Simulation summary

Within PBE, a (0001)-oriented W3Mo surface (No. 166) (film 5.5 angstroms in thickness) is found to have a density of electronic states g(E) within roughly 0.2 eV on either side of the Fermi level of 0.977 states/eV per atom. a (100)-oriented CoPdNiSi6 surface (No. 44) (film 7.7 angstroms in thickness) was studied in PBEsol, where its surface formation energy equals 1.42 J/m². Within r2SCAN, a nickel-for-chromium substitution in W2MoCrN4 (No. 164) (1/4 substitution) (remark: doubtful) is found to have a largest on-site spin moment of 2.369 μ_B. Within LDA, GaN (No. 36) (ε_biaxial = -1.2%, strain plane (11-20)) is found to have a computed width of the largest electronic gap close to EF of 2.130 eV and a computed gap between the highest occupied and lowest unoccupied levels of 2.130 eV. In experiments on unstrained GaN (phase not stated), the band gap is 3.5 eV (300 K, direct, approximate).